Q: What does rev-vdW-DF2 give for C6H6 adsorbed on Ru(0001) (in-plane cell area 1.02 nm²) (remark: not checked against measurements; a forced packing, past saturation)?
A: The mean adsorption energy per adsorbate (negative if bound) (3.9 per nm²) is -0.42 eV.

Task: estimate the optB88-vdW//rev-vdW-DF2 result for AlCl adsorbed on Mo(111) (in-plane cell area 1.2 nm²) (remark: not checked against measurements).
Answer: mean adsorption energy per adsorbate (negative if bound) (9.2 per nm²) -3.01 eV, mean adsorption energy per adsorbate (negative if bound) (10.8 per nm²) -2.85 eV and mean adsorption energy per adsorbate (negative if bound) (11.6 per nm²) -2.66 eV

Task: estimate the r2SCAN+rVV10//rev-vdW-DF2 result for Rh(111) with a 1,5-cyclooctadiene adlayer (1.57 nm² cell, cod: 1,5-cyclooctadiene) (remark: not checked against measurements; a forced packing, past saturation; the slab's lower magnetic state isn't used).
Answer: mean adsorption energy per adsorbate (negative if bound) (3.8 per nm²) -1.47 eV and mean adsorption energy per adsorbate (negative if bound) (4.5 per nm²) -0.43 eV

Q: What does r2SCAN+rVV10//rev-vdW-DF2 give for the NH3 adlayer on the Si-terminated (10-11) surface of hexagonal MoSi2 (in-plane cell area 1.07 nm²) (remark: not checked against measurements; at best metastable in rev-vdW-DF2)?
A: The mean adsorption energy per adsorbate (negative if bound) (3.7 per nm²) is -0.60 eV.

Q: What does rev-vdW-DF2 give for CH3 adlayer on the Co/Si-terminated CoSi2(110) surface (in-plane cell area 1.21 nm²) (remark: not checked against measurements; the surface itself rearranges; at best metastable in rev-vdW-DF2; a forced packing, past saturation)?
A: The mean adsorption energy per adsorbate (negative if bound) (14.0 per nm²) is -1.16 eV.

Task: estimate the r2SCAN+rVV10//rev-vdW-DF2 result for AlF adsorbed on Ir(211) (in-plane cell area 1.09 nm²) (remark: not checked against measurements; lies above a mixture of thinner and denser layers in rev-vdW-DF2).
Answer: mean adsorption energy per adsorbate (negative if bound) (3.7 per nm²) -4.79 eV, mean adsorption energy per adsorbate (negative if bound) (7.3 per nm²) -4.73 eV and mean adsorption energy per adsorbate (negative if bound) (9.1 per nm²) -4.60 eV